an InAl₃As₂Sb₂(11-20) slab (No. 160) (film 6.4 angstroms in thickness) was studied in r²SCAN+D3(BJ)-ATM, where its ionization potential (IP) equals 5.2 eV. The (100) surface of CsLi2Sb (Pmmn) (19.1 Å film) was studied in LDA, where its ionization potential (IP) equals 3.1 eV. Within AM05, a SiO₂(001) slab (No. 14) (film 4.1 angstroms in thickness) is found to have an ionization potential (IP) of 8.3 eV. When SiO2 (amorphous) is measured, the ionisation energy is 9.4 eV. Within r²SCAN+rVV10, a sheet of Pt2SSe3 (remark: doubtful) is found to have an ionization potential (IP) of 6.2 eV. an AgAlS₂(010) slab (No. 33) (film 3.9 angstroms in thickness) was studied in r2SCAN, where its ionization potential (IP) equals 6.6 eV. Within LDA, a Bi₂Te₂Se(010) slab (No. 11) (film 8.7 angstroms in thickness) (remark: doubtful: the cells may differ in a second way, such as a distortion that only some of them made, so their differences needn't come from the stated change) is found to have an ionization potential (IP) of 5.4 eV. Within LDA, a Ba₂SeH₂(10-11) slab (No. 164) (film 10.4 angstroms in thickness) is found to have an ionization potential (IP) of 3.3 eV. Within PBEsol, the (110) surface of BaZrF6 (Cmme) (6.3 Å film) is found to have an ionization potential (IP) of 8.2 eV. a BeZnTe₂(010) slab (No. 8) (film 6.2 angstroms in thickness) was studied in HISS, where its ionization potential (IP) equals 6.1 eV. Within HISS, a RbUAuTe₃(110) slab (No. 63) (film 4.2 angstroms in thickness) (remark: doubtful: this k-mesh is coarse for a metal) is found to have an ionization potential (IP) of 5.0 eV. Within HSE06, the (11-20) surface of CdInSbSe (R3m) (11.2 Å film) is found to have an ionization potential (IP) of 5.4 eV. The (001) surface of orthorhombic CsO4I (Pnma) (21.6 Å film) was studied in SCAN+rVV10, where its ionization potential (IP) equals 7.7 eV. a CsLuTe₂(11-20) slab (No. 194) (film 6.6 angstroms in thickness) was studied in r2SCAN, where its ionization potential (IP) equals 4.0 eV. Within r2SCAN, a BaGaSbF(101) slab (No. 129) (film 8.3 angstroms in thickness) is found to have an ionization potential (IP) of 4.0 eV. An ultrathin sheet of TiS₂I₂ (No. 12) (1-layer) was studied in rVV10, where its ionization potential (IP) equals 5.9 eV. A sheet of InGa5TeSe5 was studied in HISS (remark: doubtful), where its ionization potential (IP) equals 6.4 eV. Within HSE06, the (010) surface of FeBi2HfO6 (P21/c) (12.0 Å film) is found to have an ionization potential (IP) of 5.4 eV. a CsMo₃S₃(0001) slab (No. 176) (film 8.8 angstroms in thickness) was studied in r²SCAN+rVV10, where its ionization potential (IP) equals 4.2 eV. A neutral Se vacancy (site 1 of 2) in a sheet of Mo2SSe2Te (36-atom cell) was studied in r2SCAN (remark: doubtful), where its ionization potential (IP) equals 4.8 eV. Within PBEsol, an InAlAsSb(11-20) slab (No. 156) (film 4.3 angstroms in thickness) is found to have an ionization potential (IP) of 5.4 eV. Within LDA, a BaN₆(010) slab (No. 11) (film 10.8 angstroms in thickness) is found to have an ionization potential (IP) of 5.6 eV. Within LDA, a Sc₂In₂GaN₅(010) slab (No. 71) (film 9.1 angstroms in thickness) is found to have an ionization potential (IP) of 4.5 eV. Within PBEsol, an ordered In₀.₅Al₀.₅Sb(11-20) slab (No. 160) (film 9.0 angstroms in thickness) is found to have an ionization potential (IP) of 4.8 eV. Within LDA, a Sr₂Pb(001) slab (No. 62) (film 10.1 angstroms in thickness) is found to have an ionization potential (IP) of 1.8 eV. a MgHgZnTe₃(010) slab (No. 8) (film 4.5 angstroms in thickness) was studied in r2SCAN, where its ionization potential (IP) equals 5.7 eV. Within PBEsol, an AgCuHgSiS₄(100) slab (No. 82) (film 8.3 angstroms in thickness) is found to have an ionization potential (IP) of 5.7 eV. Within HSEsol, the (11-20) surface of CdHgSSe (P3m1) (10.6 Å film) is found to have an ionization potential (IP) of 6.1 eV. a KLiCu₂Br₄(001) slab (No. 23) (film 8.3 angstroms in thickness) was studied in PBEsol+D3(BJ), where its ionization potential (IP) equals 5.5 eV. Within LDA, a RbK₂H₂F(001) slab (No. 139) (film 8.4 angstroms in thickness) is found to have an ionization potential (IP) of 4.2 eV. Within SG4, a SrCuSF(100) slab (No. 129) (film 5.8 angstroms in thickness) is found to have an ionization potential (IP) of 3.4 eV. a LiLa₂TaO₆(11-20) slab (No. 148) (film 8.5 angstroms in thickness) was studied in PBEsol (remark: doubtful: the cells may differ in a second way, such as a distortion that only some of them made, so their differences needn't come from the stated change), where its ionization potential (IP) equals 6.2 eV. Within r²SCAN+D3(BJ)-ATM, a sheet of PtOF2 is found to have an ionization potential (IP) of 9.3 eV.